{"formula": "BaSrTi2O6(100) (I4mm) [perovskite (110)]/Si3N4(10-10) (P31c)", "xc": "r2SCAN+rVV10 with HSE06 band edges", "valence band lineup (BaSrTi2O6 measured from Si3N4) [eV]": -1.67, "conduction band lineup (BaSrTi2O6 measured from Si3N4) [eV]": -4.50}
{"formula": "LaAlO3(10-14) (R-3c)/Si3N4(10-10) (P31c)", "xc": "r2SCAN+rVV10 with HSE06 band edges", "valence band lineup (LaAlO3 measured from Si3N4) [eV]": -1.95, "conduction band lineup (LaAlO3 measured from Si3N4) [eV]": -2.85}
{"formula": "CuInS2(110) (I-42d)/Ge(110) (Fd-3m)", "xc": "r2SCAN+rVV10", "remark": "not checked against measurements", "valence band lineup (CuInS2 measured from Ge) [eV]": -0.58, "conduction band lineup (CuInS2 measured from Ge) [eV]": -0.59}
{"formula": "HfSe3(001) (P21/m)/PbSe(110) (Fm-3m)", "xc": "r2SCAN+rVV10 with HSE06 band edges", "valence band lineup (HfSe3 measured from PbSe) [eV]": -1.00}
{"formula": "R3m InSe(0001) on Cmcm CaSO4(100)", "xc": "r2SCAN+rVV10 with HSE06 band edges", "valence band lineup (InSe measured from CaSO4) [eV]": 3.09, "conduction band lineup (InSe measured from CaSO4) [eV]": -4.01}
{"formula": "Mg3Sb2(0001) (P-3m1)/CdTe(111)B (F-43m)", "xc": "r2SCAN+rVV10 with HSE06 band edges", "valence band lineup (Mg3Sb2 measured from CdTe) [eV]": 0.67, "conduction band lineup (Mg3Sb2 measured from CdTe) [eV]": -0.11}
{"formula": "CdS(110) (F-43m)/NiFe2O4(100) (Imma) [spinel (110)]", "xc": "r2SCAN+rVV10 with HSE06 band edges", "valence band lineup (CdS measured from NiFe2O4) [eV]": -0.03, "conduction band lineup (CdS measured from NiFe2O4) [eV]": -0.44}
{"formula": "SrO2(001) (I4/mmm)/InNbO4(010) (P2/c)", "xc": "r2SCAN+rVV10 with HSE06 band edges", "valence band lineup (SrO2 measured from InNbO4) [eV]": 1.05, "conduction band lineup (SrO2 measured from InNbO4) [eV]": 0.89}
{"formula": "SrS(100) (Fm-3m)/ZnWO4(010) (P2/c)", "xc": "r2SCAN+rVV10 with HSE06 band edges", "valence band lineup (SrS measured from ZnWO4) [eV]": 2.05, "conduction band lineup (SrS measured from ZnWO4) [eV]": 1.12}
{"formula": "AlInN2(010) (Pmc21) [wurtzite (10-10)]/MoS2(0001) (R3m)", "xc": "r2SCAN+rVV10 with HSE06 band edges", "valence band lineup (AlInN2 measured from MoS2) [eV]": -0.22, "conduction band lineup (AlInN2 measured from MoS2) [eV]": 0.88}
{"formula": "F-43m BN(110) on P63/mmc WSe2(0001)", "xc": "r2SCAN+rVV10 with HSE06 band edges", "valence band lineup (BN measured from WSe2) [eV]": -2.93, "conduction band lineup (BN measured from WSe2) [eV]": 1.45}
{"formula": "RbF(100) (Fm-3m)/Cu2WS4(001) (I-42m)", "xc": "r2SCAN+rVV10 with HSE06 band edges", "valence band lineup (RbF measured from Cu2WS4) [eV]": -1.20, "conduction band lineup (RbF measured from Cu2WS4) [eV]": 4.24}